Calculations on a Cl-for-S substitution in YPS4 in No. 142 (site 32g at 0.09 0.11 0.0) with HSE06 (remark: further charges may be stable) yield an ε(−/+) − E_v of 1.85 eV and an E_c − ε(−/+) of 1.36 eV.
Calculations on the Sc2NiAl8 (113) surface in No. 123 (terminated by 2 Al over ScAl) with r2SCAN yield an isotropic surface stress f (tensile positive) of 2.1 N/m.
Calculations on Mo at infinite dilution in L12 Mn3Ge in No. 221 with r2SCAN (remark: it replaces Mn; with a chemical potential of -0.05 eV for the replaced atom) yield a dissolution energy from the elemental solute of 0.37 eV.
Calculations on the B2 VTc (111) surface (terminated by half a plane of Tc over V) with r2SCAN yield an isotropic surface stress f (tensile positive) of 2.1 N/m.
Calculations on the (21-30) surface of Nb3Te4 in P63/m (ending in half a plane of Te over Nb, Te, Nb, Nb, Te, half a plane of Te, half a plane of Te, Te, Nb and Nb and, on the other side, ending in Nb over half a plane of Te, half a plane of Te, Nb, Te, Nb, Nb, Te, 2 Te, half a plane of Te and Te) with r²SCAN+rVV10 yield a mean specific surface energy of 0.80 J m⁻² and a mean tensile surface stress τ (in-plane average) of 0.5 N/m.
With r2SCAN, we obtain for the YPtSn (0001) surface in No. 189 (terminated by Pt2Sn3 over Y3Pt and, on the other side, terminated by Y3Pt over Pt2Sn3) a mean specific surface energy of 1.51 J m⁻² and a mean tensile surface stress τ (in-plane average) of 0.9 N/m.
Calculations on the SrSn4Te5 (103) surface in No. 71 (terminated by half a plane of SrTe over SnTe, from the bulk band edges) with HSE06 yield an electron affinity (EA) of 3.4 eV.
With HSE06, we obtain for the andalusite-type Al2GeO5 (121) surface (terminated by Al (out of AlO) over 2 O (out of Al2Ge2O7), Al, O, Al2Ge2O5 (out of Al2Ge2O7), O (out of AlO) and O, from the bulk band edges) an electron affinity (EA) of 2.7 eV.
With r2SCAN, we obtain for the La3BiO3 (10-2) surface in No. 12 (terminated by 2 O over O) a surface energy of 0.7 J m⁻².
Calculations on the SrTi(PO4)2 (311) surface in No. 15 (terminated by half a plane of O over half a plane of O and O, from the bulk band edges) with HSE06 yield an ionization potential (IP) of 9.1 eV.
Calculations on an O self-interstitial in Al4CO4 in No. 36 (in the growth that favours it most) with r²SCAN with HSE06 band edges (remark: further charges may be stable) yield an energy of formation for net charge 0 with the electron chemical potential at the VBM of 4.59 eV, an energy of formation for net charge -1 with the electron chemical potential at the VBM of 8.21 eV and an energy of formation for net charge -2 with the electron chemical potential at the VBM of 11.58 eV.
Calculations on C on O's site next to Mg on Zr's site in monoclinic ZrO2 in P21/c with r2SCAN yield an ε(2+/4+) − E_v of 1.70 eV, an ε(0/2+) − E_v of 2.71 eV, an ε(2−/0) − E_v of 2.91 eV and an ε(4−/2−) − E_v of 2.99 eV.